Calculated properties

Crystal; System; Functional; Remark; Core-level Mo 3d5/2 binding energy (from the Fermi level, calibrated to one measured line) [eV]; Core-level Mo 3d5/2 binding-energy shift (relative to the substrate's own line) [eV]; Initial-state part of the Mo 3d5/2 shift (relative to the substrate's own line) [eV]; Final-state (screening) part of the Mo 3d5/2 shift (relative to the substrate's own line) [eV]
Mo(110)-(2×1)-O (θ = 1/2, 3-fold hollow sites); "surface Mo atom (bonded to O, H and 10 Mo; 1.2 Å below the adsorbate-free surface's top heavy atom; one of 2 alike) beside the adsorbed product of the step H2 → H* + H* (H2 dissociates at a bond to H), surface coverage 0.89 nm⁻²"; r²SCAN ΔSCF on r²SCAN+rVV10 geometries; the product may have lower forms; 228.08; 0.18; 0.29; -0.11